C-type Y2O3, complex formed by a F dopant on an O site and interstitial H, charge -1, spin 1/2, about C1 symmetry, nucleus: Y with 6 O at 2.25 to 2.37 Å, 3.74 Å from the atom with the most spin; PBEsol on HSE06 geometries (remark: hardly checked against measurements for such a metal; the orbital term is left out, and may be large; the isotropic part lacks core polarization); A_iso(⁸⁹Y): -22.9 MHz; anisotropic ⁸⁹Y hyperfine parameter b (A∥ = a + 2b): -2.52 MHz